First-principles data

Within r²SCAN, KNbO2F2 in P21/m is found to have a formation energy from the elements of -3.13 eV per atom.